Calculated properties

r2SCAN+rVV10 run on free-standing HfO2 slab (parent phase: polar orthorhombic Pca21, orientation: (111), cation layers: 3), c as the polar axis, 1×2 slab, 1 O²⁻ removed from the negative side and placed on the positive side in each 90 Å² cell (remark: not checked against measurements) finished: bulk-normalized polar displacement at the slab center (component along the bulk polarization) = 103 %, in-plane cation–anion polar displacement magnitude δ_∥ at the film center = 0.222 Å, out-of-plane cation displacement relative to the anions at the slab centre (towards the positive face) = 0.197 Å